Task: estimate the r²SCAN result for neutral palladium on the indium site (PdIn) in SrPd2InSi in P4/nmm (30-atom cell).
Answer: mean outward shift of the defect site's first shell of neighbours -0.017 Å and largest shift of a host atom 0.185 Å

Task: estimate the r²SCAN result for a neutral vacant potassium site (VK) (site 2 of 2) in K2CdPbO4 in P2/m (32-atom cell).
Answer: mean outward shift of the defect site's first shell of neighbours 0.060 Å and largest shift of a host atom 0.142 Å

Task: estimate the r²SCAN result for a neutral P vacancy (site 2 of 2) in Al3PAsSb in P3m1 (48-atom cell).
Answer: mean outward shift of the defect site's first shell of neighbours -0.173 Å and largest shift of a host atom 0.629 Å

Q: What does r²SCAN give for a neutral Zn vacancy in ZrZn3 in Pm-3m (32-atom cell)?
A: The mean outward shift of the defect site's first shell of neighbours is 0.072 Å and the largest shift of a host atom is 0.189 Å.

Q: What does r2SCAN+D3(BJ) give for a neutral vacant selenium site (VSe) (site 4 of 4) in HfZr3S4Se4 in P1 (24-atom cell)?
A: The mean outward shift of the defect site's first shell of neighbours is 0.044 Å and the largest shift of a host atom is 0.086 Å.

Task: estimate the r²SCAN result for a neutral vacant hydrogen site (VH) (site 1 of 2) in NaAcFeH6 in P3m1 (27-atom cell).
Answer: mean outward shift of the defect site's first shell of neighbours 0.030 Å and largest shift of a host atom 0.157 Å

Task: estimate the r2SCAN+rVV10 result for a neutral Mg vacancy in MgGe2I6 in P-1 (36-atom cell).
Answer: mean outward shift of the defect site's first shell of neighbours 0.070 Å and largest shift of a host atom 0.206 Å

Task: estimate the r²SCAN result for neutral tellurium on the sulfur site (TeS) in SnGe2STe2 in P3m1 (24-atom cell).
Answer: mean outward shift of the defect site's first shell of neighbours 0.117 Å and largest shift of a host atom 0.182 Å